Computed values

hexagonal Pb3Sc5 (#193)
functional: r2SCAN+rVV10
remark: the magnetic order is undecided
net magnetization: 0.05 μB per atom

orthorhombic Tb2SrSe4 (#62)
functional: hybrid DFT (HSE06)
remark: 4f moments left out
net magnetization: 0.00 μB per atom

SrCaB5O9Cl·H2O (P1)
functional: hybrid DFT (HSE06)
net magnetization: 0.00 μB per atom

triclinic Sc6MgS8 (#2)
functional: DFT (r2SCAN)
net magnetization: 0.00 μB per atom

orthorhombic Ni4YAs (#65)
functional: DFT (r2SCAN)
net magnetization: 0.00 μB per atom

orthorhombic Sn3AgSe4 (#65)
functional: r2SCAN+rVV10
net magnetization: 0.00 μB per atom

tetragonal VTa9O25 (#82)
functional: DFT (r2SCAN)
net magnetization: 0.00 μB per atom

YZr2N3 (I4/mmm)
functional: DFT (LDA)
net magnetization: 0.00 μB per atom

tetragonal ZnLaPO (#129)
functional: r2SCAN+rVV10
net magnetization: 0.00 μB per atom

hexagonal Al3PdTi2 (#194)
functional: DFT (r2SCAN)
net magnetization: 0.43 μB per atom

orthorhombic AuK2Sb (#63)
functional: DFT (r2SCAN)
net magnetization: 0.00 μB per atom

hexagonal PbCu3 (#194)
functional: DFT (r2SCAN)
net magnetization: 0.00 μB per atom

tetragonal AlMo (#129)
functional: DFT (r2SCAN)
net magnetization: 0.00 μB per atom

orthorhombic KGe3P3 (#26)
functional: DFT (r2SCAN)
net magnetization: 0.00 μB per atom

triclinic Li4As2O7 (lithium pyroarsenate) (#2)
functional: DFT (r2SCAN)
net magnetization: 0.00 μB per atom

CaV3O5 (P21/m)
functional: r2SCAN+U
net magnetization: 0.00 μB per atom

FeNb2O6 (Pbcn)
functional: hybrid DFT (HSE06)
remark: the magnetic order is undecided
net magnetization: 0.44 μB per atom

monoclinic AgCa2SbO6 (#14)
functional: DFT (r2SCAN)
net magnetization: 0.00 μB per atom

Ti3CO2 (Fddd)
functional: DFT (r2SCAN)
net magnetization: 0.00 μB per atom

monoclinic Ga2Si2O7 (#15)
functional: DFT (r2SCAN)
net magnetization: 0.00 μB per atom

orthorhombic TaSn3Cd4Cu8Te8Se8 (#44)
functional: r2SCAN+rVV10
net magnetization: 0.00 μB per atom

cubic LaCa3P3 (#198)
functional: DFT (r2SCAN)
net magnetization: 0.00 μB per atom

Mo2O3 (P4/mbm)
functional: DFT (r2SCAN)
net magnetization: 0.00 μB per atom

tetragonal Ga3CuPr (#107)
functional: r2SCAN+rVV10
remark: 4f moments left out
net magnetization: 0.00 μB per atom

lanthanum borogermanate stillwellite (#144)
functional: DFT (r2SCAN)
net magnetization: 0.00 μB per atom

triclinic RhAg24P7Te32 (#1)
functional: r2SCAN+rVV10
net magnetization: 0.00 μB per atom

orthorhombic C4O2N10 (#19)
functional: r2SCAN+rVV10
net magnetization: 0.00 μB per atom

Hf8C4N3 (C2/m)
functional: DFT (r2SCAN)
net magnetization: 0.00 μB per atom

SnGe4O9 (P321)
functional: hybrid DFT (HSE06)
net magnetization: 0.00 μB per atom

monoclinic Rh15CrNi8O32 (#8)
functional: r2SCAN+U
remark: the magnetic order is undecided
net magnetization: 0.02 μB per atom

tetragonal ScNiSr2PO3 (#129)
functional: DFT (r2SCAN)
net magnetization: 0.00 μB per atom

orthorhombic NbRb3Se4 (#62)
functional: r2SCAN+rVV10
net magnetization: 0.00 μB per atom